LuO2 (C2/m); optB86b-vdW; calculated energy gap: 3.71 eV
LaCu2InO4 (P-3m1), -1.5% biaxial strain in the (0001) plane; HSE06; calculated energy gap: 1.70 eV
Ge4RuP4 (P1), -3% biaxial strain in the (001) plane; DD-r2SCANH; calculated energy gap: 1.68 eV
beryllium monosulfide (P-3m1); DD-RSH-CAM; calculated energy gap: 5.18 eV; vs lab value: BeS (F-43m): band gap = 5.5 eV
VReS3Te (P3m1), on the lattice of MoReS3Te; LDA; calculated energy gap: 0.00 eV
RbLiCdO2 (P3m1); optB86b-vdW; calculated energy gap: 1.26 eV
Ca2TeBr2 (C2/m); HSE06; calculated energy gap: 3.43 eV
Li5CdCu4 (Cmmm); HSE06; calculated energy gap: 0.00 eV
ordered Mg0.5Zn0.5S (Pmc2_1); HSE06; calculated energy gap: 3.86 eV
SnSi5 (I-4m2); TASK; calculated energy gap: 0.70 eV
LaNiBi (F-43m); HSE06; calculated energy gap: 0.55 eV
ZrWIr6 (P-6m2), on the lattice of TaWIr6; HISS+SOC; calculated energy gap: 0.00 eV
SrSnO2 (Pmmn); r2SCAN+rVV10; calculated energy gap: 1.33 eV
InAlAsSb (Pmm2), -1.2% biaxial strain in the (100) plane; r2SCAN0; calculated energy gap: 1.84 eV
KInGe2O6 (C2/c); HSE06; calculated energy gap: 4.36 eV
Cu2PSe4 (I-42m); HSE06; calculated energy gap: 0.00 eV
CaMgHgF6 (Imm2); DD-PBE0; calculated energy gap: 7.41 eV
Na2CdSnS4 (I-4); LDA; calculated energy gap: 1.74 eV
ordered CsZnAs0.75P0.25 (Imm2); evGW0@r2SCAN; calculated energy gap: 0.99 eV
Ti2CoAl8 (P4/mmm), on the lattice of Zr2CoAl8; HISS+SOC; calculated energy gap: 0.00 eV
ordered TlGaS1.5Te0.5 (P3m1); evGW0@r2SCAN; calculated energy gap: 0.71 eV
Pd2AuIn (P4/mmm); HSE06; calculated energy gap: 0.00 eV
Sn2GeSi9 (P3m1), +2.4% uniaxial strain along [0001]; HSE06; calculated energy gap: 0.00 eV
zincblende magnesium telluride, +2% uniaxial strain along [001], other dimensions held; HSE12; calculated energy gap: 3.40 eV; vs lab value: unstrained MgTe (zincblende, F-43m): band gap = 3.4 eV (direct, low temperature)
KAlSe2 (I4/mcm); optB88-vdW; calculated energy gap: 2.90 eV
In7As2Sb5 (R3m), -1.5% uniaxial strain along [11-20]; revPBE0; calculated energy gap: 0.34 eV
MgHfN2 (I4_1/amd); PBEsol; calculated energy gap: 0.69 eV
Sc3In2YN6 (Amm2); DD-r2SCANH+SOC; calculated energy gap: 1.68 eV
Ba3Mg2ZnCu6 (C2/m); HSEsol; calculated energy gap: 0.00 eV
In2Al5P7 (I-4m2); r2SCAN+D4; calculated energy gap: 1.76 eV
Ni2TaPO7 (Cm); PBEsol+DMFT (remark: not the ground state); calculated energy gap: 4.70 eV
MgIr2In (P4/mmm); r²SCAN; calculated energy gap: 0.00 eV